Relaxed structures from a DFT study of the aqueous cleavage of the Si-Si bond of SiH(SiH3)(OH)-SiH3 (a cluster model of silicon) by HF2⁻ with NH4⁺; 3 further explicit waters, its parts already together

They can include metastable forms and fragments. Learned potentials proposed many of the starting structures.

The reactants' complex (2 F, 19 H, 1 N, 4 O and 3 Si atoms, singlet), relaxed in B3LYP-D4 in a continuum of water:
29
pbc="F F F"
O 1.318 0.702 -0.037
Si 1.029 1.97 1.004
Si 0.895 3.906 -0.32
Si -0.977 1.662 2.199
F -2.534 -2.233 0.01
F -1.306 -2.195 -1.943
N -0.192 0.239 -2.36
O 1.157 -3.13 -1.519
O 1.505 -1.752 0.843
O -0.853 -2.376 2.14
H 1.397 -0.237 0.335
H 2.151 2.112 1.978
H 0.647 5.091 0.544
H 2.152 4.127 -1.084
H -0.227 3.786 -1.29
H -2.092 1.376 1.257
H -0.884 0.532 3.163
H -1.309 2.896 2.962
H -1.976 -2.216 -0.889
H 0.385 0.451 -1.512
H -0.896 0.973 -2.486
H -0.665 -0.69 -2.236
H 0.411 0.212 -3.188
H 1.136 -4.094 -1.422
H 0.224 -2.868 -1.709
H 1.433 -2.295 0.02
H 0.683 -1.963 1.35
H -1.511 -2.301 1.414
H -1.101 -1.689 2.778

The products' complex (2 F, 19 H, 1 N, 4 O and 3 Si atoms, singlet), relaxed in B3LYP-D4 in a continuum of water:
29
pbc="F F F"
O -0.151 -1.759 -0.855
Si -1.705 -1.046 -0.932
Si -3.066 -1.172 0.986
Si -0.009 3.106 -1.53
F -1.001 0.432 -0.243
F -2.369 -2.502 -1.631
N 0.762 0.574 1.87
O 0.893 -2.259 1.687
O 3.097 1.158 0.393
O 2.158 -0.452 -1.608
H -0.131 -2.637 -1.267
H -2.048 -0.28 -2.157
H -3.845 -2.436 1.125
H -2.246 -1.024 2.223
H -4.056 -0.054 1.006
H 0.545 1.996 -2.34
H 0.452 3.006 -0.126
H 0.478 4.392 -2.097
H 1.904 0.122 -2.347
H 0.827 -0.445 2.07
H 1.667 0.888 1.453
H 0.014 0.695 1.161
H 0.547 1.102 2.72
H 0.238 -2.776 2.18
H 0.506 -2.151 0.787
H 3.903 0.748 0.741
H 2.806 0.568 -0.349
H -1.489 3.098 -1.589
H 1.317 -0.891 -1.333

An intermediate (2 F, 19 H, 1 N, 4 O and 3 Si atoms, singlet), relaxed in B3LYP-D4 in a continuum of water:
29
pbc="F F F"
O 1.564 -1.231 0.786
Si 1.213 0.195 -0.401
Si 3.37 0.218 -1.337
Si 0.697 1.722 1.313
F 0.758 1.5 -1.621
F 1.784 -3.421 -0.205
N -2.468 -1.586 0.122
O -1.782 1.975 -2.268
O -0.655 -1.856 2.243
O -3.231 1.095 -0.134
H 2.309 -1.091 1.392
H 0.154 -0.665 -0.983
H 3.906 1.608 -1.408
H 3.352 -0.305 -2.734
H 4.359 -0.599 -0.577
H 1.144 1.268 2.661
H 1.328 3.047 1.059
H -0.773 1.96 1.402
H 1.705 -2.494 0.217
H -1.827 -1.691 0.948
H -2.765 -0.581 0.026
H -3.292 -2.183 0.241
H -1.968 -1.871 -0.727
H -0.829 1.838 -2.05
H -1.87 2.925 -2.437
H -0.772 -1.191 2.938
H 0.191 -1.613 1.787
H -2.892 1.566 0.643
H -2.711 1.461 -0.895

An intermediate (2 F, 19 H, 1 N, 4 O and 3 Si atoms, singlet), relaxed in B3LYP-D4 in a continuum of water:
29
pbc="F F F"
O -0.711 1.571 -0.263
Si -2.312 1.251 -0.311
Si -3.291 1.21 1.827
Si 0.653 0.681 2.444
F -2.528 -0.258 -0.942
F 0.896 -0.421 -3.595
N -0.408 -2.113 -1.775
O 1.457 -2.244 0.305
O 1.403 1.192 -1.92
O 3.083 0.008 -0.114
H -0.241 1.326 0.657
H -2.951 2.146 -1.3
H -4.771 1.15 1.687
H -2.838 0.018 2.587
H -2.931 2.443 2.573
H 0.562 -0.822 2.695
H 2.179 0.784 2.464
H 0.388 1.157 3.861
H 2.998 0.431 0.762
H 0.048 -1.594 -2.55
H -0.687 -3.046 -2.094
H -1.241 -1.59 -1.473
H 0.266 -2.192 -0.972
H 1.057 -1.966 1.148
H 2.109 -1.533 0.109
H 0.59 1.357 -1.377
H 2.057 0.797 -1.289
H 1.127 0.303 -2.86
H 4.037 -0.044 -0.286
